DFT results

LaPt2GaSi (space group P4/nmm) | r2SCAN meta-GGA | CIELAB lightness 74 | colour parameter a* 4 | color parameter b* 3 | CIELAB chroma 5
Ca2Au4Ga3Sb (space group P-4m2) | r2SCAN meta-GGA | CIELAB lightness 81 | colour parameter a* 1 | color parameter b* 8 | CIELAB chroma 8